Compound  Space group  System  Theory  Remark  Result
copper (Cu)  Fm-3m  mode I cleavage on (211), interlayer spacing 0.73 Å at the cleavage plane  RPBE on rescaled r²SCAN geometries  not checked against measurements  Griffith work of fracture after relaxation in a 1×1 in-plane cell (both fracture surfaces together) 2.56 J m-2; sum of the unrelaxed surface energies of the two cleavage faces (γ_1 + γ_2) 2.62 J m-2; peak cohesive stress in unrelaxed cleavage, approximated by the stress at r2SCAN's peak-stress opening 17.4 GPa
titanium aluminide (TiAl)  P4/mmm  mode I cleavage on (111), Strukturbericht L10, cut through an interlayer gap of 2.31 Å, both terminating planes containing Ti and Al  PBEsol on rescaled r²SCAN geometries  not checked against measurements; may be of another magnetic state  Griffith work of fracture after relaxation in a 1×1 in-plane cell (both fracture surfaces together) 3.80 J m-2; sum of the unrelaxed surface energies of the two cleavage faces (γ_1 + γ_2) 3.86 J m-2; peak cohesive stress in unrelaxed cleavage, approximated by the stress at r2SCAN's peak-stress opening 24.2 GPa
aluminum (Al)  Fm-3m  (111) cleavage through a layer of substitutional Au on Al sites, gold sheet concentration 3.63/nm², equivalent to 1 in every 4 primitive planar cells, neutral supercell, split at an interlayer distance of 2.30 Å  PBEsol on rescaled r²SCAN geometries  not checked against measurements  relaxed W_sep (total for the two surfaces) 1.859 J m-2
ruthenium (Ru)  P63/mmc  (0001) cleavage through a layer of substitutional Li on Ru sites, lithium sheet concentration 3.95/nm², equivalent to 1 in every 4 primitive planar cells, neutral supercell, split at an interlayer distance of 2.13 Å  PBEsol on rescaled r²SCAN geometries  not checked against measurements  relaxed W_sep (total for the two surfaces) 5.25 J m-2